Compound; Symmetry; Method; Remark; Near-Fermi-level density of states (DOS, window half-width ≈ 0.2 eV) [states/eV per atom]
Ag6IrSc; #225; DFT (PBEsol); doubtful; 0.526